Calculated properties

We ran r2SCAN+SOC on MgY2Ag (P4/mmm) and found that its electronic density of states near the Fermi level (within about 0.2 eV) is 0.903 states/eV per atom and its Fermi velocity averaged over the Fermi surface is 3.082 10⁵ m/s.
When TiZn2Si (P4/mmm) is calculated with DFT-HSE06, the electronic density of states near the Fermi level (within about 0.2 eV) is 0.207 states/eV per atom, the Fermi velocity averaged over the Fermi surface is 8.525 10⁵ m/s, the modulus of rigidity (Hill average) is 80.74 GPa, the Hill-averaged Young's modulus is 198.9 GPa, the single-crystal elastic constant C11 is 236.8 GPa and the single-crystal elastic constant C12 is 76.76 GPa.
We ran DFT-PBEsol on Co3NiGeSi3 (R3) and found that its electronic density of states near the Fermi level (within about 0.2 eV) is 0.398 states/eV per atom, its modulus of rigidity (Hill average) is 104.0 GPa, its Hill-averaged Young's modulus is 269.3 GPa, its single-crystal elastic constant C11 is 364.0 GPa, its single-crystal elastic constant C12 is 145.9 GPa and its single-crystal elastic constant C13 is 144.3 GPa.
When Ba2ScHfO6 (Fm-3m) is calculated with OFR2, the electronic density of states near the Fermi level (within about 0.2 eV) is 0.704 states/eV per atom.
We ran r2SCAN+D3(BJ) on tetragonal vanadium telluride V2Te (P4/nmm, #129) and found that its electronic density of states near the Fermi level (within about 0.2 eV) is 0.839 states/eV per atom.
We ran rVV10 on triclinic bismuth telluride BiTe2 (P-1, #2) and found that its electronic density of states near the Fermi level (within about 0.2 eV) is 0.419 states/eV per atom.
We ran DFT (LDA) on trigonal VWSe3Te (P3m1, #156) (lattice parameters set to NbWSe3Te values) and found that its electronic density of states near the Fermi level (within about 0.2 eV) is 0.394 states/eV per atom, its spin polarization near E_F is -3.50 % and its largest local magnetic moment (spin contribution) is 0.623 μ_B.
When cubic zirconium cadmium carbide Zr3CdC (Pm-3m, #221) (lattice parameters set to Zr3InC values) is calculated with DFT-HSE06, the electronic density of states near the Fermi level (within about 0.2 eV) is 0.415 states/eV per atom.